First-principles data

When a free-standing (111) slab of monoclinic (P21/c) ZrO₂ with 6 cation layers (bare, 1 La_Zr and 1 H_i per 49 Å² cell, dopant sites in the top cation layer) is calculated with r2SCAN+rVV10 (remark: not checked against measurements), the average ECN of La is 5.6, the ⟨d_bond⟩ of La is 2.408 Å, the mean La Bader charge is 2.19 e, the shortest d(La–H) is 4.29 Å and the average change in bond vectors far from the dopants is 0.01 Å.